DFT results

compound; symmetry; system; method; remark; result; lab value
WPt6Cu; P4/mmm; Ga_Pt (next to 4 Cu and 8 Pt), 1 in 24; DFT (r2SCAN); -; "lattice constant a 3.930 Å; length of lattice vector c 7.661 Å; average nearest-neighbor distance at the 12-coordinate dopant site 2.754 Å; lattice volume change on a per-atom basis -0.302 %"; -
LiCaAs; P4/nmm; -; hybrid DFT (HSE06); -; "lattice constant a 4.246 Å; length of lattice vector c 6.906 Å; volumetric mass density 3.253 g/cm3; average nearest-neighbor distance 2.780 Å; smallest interatomic separation 2.660 Å"; -
La5Nb2O12; C2/m; -; DFT (r2SCAN); -; "lattice constant a 12.97 Å; lattice parameter b 6.093 Å; length of lattice vector c 7.841 Å; volumetric mass density 6.021 g/cm3; average nearest-neighbor distance 2.203 Å; angle between the a and c axes of the conventional cell 107.4 degrees"; -
Na2B2Se7; P-1; Sr substituting for Na, 1 in 8; DFT (r2SCAN); -; "lattice constant a 6.725 Å; lattice parameter b 8.283 Å; length of lattice vector c 11.25 Å; average nearest-neighbor distance at the 10-coordinate dopant site 3.403 Å; lattice volume change on a per-atom basis 0.853 %"; -
ThSi2-type yttrium disilicide; -; Lu_Y, 1 in 10; DFT (r2SCAN); -; "lattice constant a 3.931 Å; length of lattice vector c 14.81 Å; average nearest-neighbor distance at the 12-coordinate dopant site 3.060 Å; lattice volume change on a per-atom basis -0.201 %"; -
Pb3Sn2HgSe6; P-1; Al_Pb (site 2 of 2), 1 in 9; DFT (PBEsol); -; "lattice constant a 4.200 Å; lattice parameter b 8.425 Å; length of lattice vector c 9.462 Å; average nearest-neighbor distance at the 6-coordinate dopant site 2.690 Å; lattice volume change on a per-atom basis -0.768 %"; -
rubidium cyanamide; C2/m; Si_C, 1 in 7; hybrid DFT (HSE06); -; "lattice constant a 6.110 Å; lattice parameter b 6.051 Å; length of lattice vector c 6.236 Å; average nearest-neighbor distance at the 2-coordinate dopant site 1.592 Å; lattice volume change on a per-atom basis 2.922 %"; -
Si11C; P-4m2; P_Si (site 4 of 6), 1 in 44; DFT (r2SCAN); -; "lattice constant a 3.718 Å; length of lattice vector c 15.81 Å; average nearest-neighbor distance at the 4-coordinate dopant site 2.318 Å; lattice volume change on a per-atom basis -0.495 %"; -
Nb4Si3; I4/mmm; -; DFT (r2SCAN); -; "lattice constant a 3.396 Å; length of lattice vector c 19.44 Å; volumetric mass density 6.755 g/cm3; average nearest-neighbor distance 2.717 Å; avg. distance from Nb to its 10 NNs 2.785 Å"; -
Zr2NiAu3Al2; P3m1; Ti substituting for Zr (next to 6 Al, 7 Au and 1 Ni), 25% Ti; DFT (r2SCAN); -; "lattice constant a 4.330 Å; length of lattice vector c 8.462 Å; average nearest-neighbor distance at the 14-coordinate dopant site 3.019 Å; lattice volume change on a per-atom basis -1.724 %"; -
TiZnGa; P63/mmc; -; DFT (r2SCAN); -; "lattice constant a 4.205 Å; length of lattice vector c 5.906 Å; volumetric mass density 6.719 g/cm3; average nearest-neighbor distance 2.566 Å; smallest interatomic separation 2.428 Å"; -
Zr5TiN6; P-3m1; -; DFT (r2SCAN); -; "lattice constant a 3.208 Å; length of lattice vector c 15.67 Å"; -
Ca2FeIrO6; C2/m; -; DFT (r2SCAN); not the ground state; "lattice constant a 9.369 Å; lattice parameter b 5.450 Å; length of lattice vector c 5.497 Å"; -
Cd2Zn2Se3Te; Cm; Br substituting for Se (site 1 of 6), 1 in 12; DFT (r2SCAN); -; "lattice constant a 28.69 Å; lattice parameter b 4.268 Å; length of lattice vector c 7.449 Å; average nearest-neighbor distance at the 4-coordinate dopant site 2.799 Å; lattice volume change on a per-atom basis 1.918 %"; -
cubic Laves phase lanthanum dialuminide; Fd-3m; -; DFT (r2SCAN); -; lattice constant a 8.131 Å; a = 8.18 Å (C15 (Cu2Mg type), diffraction)
Ta4InC2As; P-6m2; P_As, 1 in 4; DFT (r2SCAN); -; "lattice constant a 3.245 Å; length of lattice vector c 13.00 Å; average nearest-neighbor distance at the 6-coordinate dopant site 2.580 Å; lattice volume change on a per-atom basis -0.522 %"; -